Computed values

In2V2O7 (C2/m) was studied in r2SCANh, where its calculated E_gap equals 1.41 eV.

Within HSE06 hybrid DFT, AgCuZnSnTe4 (I-4) is found to have a calculated E_gap of 0.44 eV.